{"compound": "a-InGaZnO4 (cooling rate 3 K/ps)", "system": "O atom (neighbours Ga at 1.81 Å (which has 4 O), Zn at 1.93 Å (4 O), Ga at 1.95 Å (4 O); 2.59 Å from the defect) at interstitial H (charge -1; as H on metal; nearest metals Ga at 1.6 Å, Zn at 2.0 Å, Zn at 2.4 Å, Ga at 3.1 Å and Zn at 3.1 Å)", "method": "r2SCAN ΔSCF", "remark": "not checked against measurements; a learned potential made the glass; usually not the lowest form at this charge; without the cell's charged background, about 0.2 eV higher per unit of positive charge", "core-level O 1s binding-energy shift (relative to its element's mean in the defect-free film) [eV]": -0.31}
{"compound": "non-crystalline SiO2 with 4.1 surface OH groups per square nanometer", "system": "HfCl4 adsorbed on a full inhibitor layer of (dimethylamino)trimethylsilane (bound by SiMe3(NMe2) + H* → SiC3H9* + C2H7N; 2.8 per nm²), less one molecule per cell,, in-plane cell area 1.45 nm²", "method": "transition-state theory on HSE06-D3(BJ)//r2SCAN+rVV10", "remark": "not checked against measurements; one patch of a glass that a learned potential made; the slab has a lower form; with estimated vibrations", "Arrhenius activation energy of molecular desorption (250 °C) [eV]": 0.97, "log10 of the rate constant of molecular desorption in s⁻¹ (150 °C)": 5.8, "log10 of the rate constant of molecular desorption in s⁻¹ (250 °C)": 8.0, "log10 of the rate constant of molecular desorption in s⁻¹ (350 °C)": 9.5}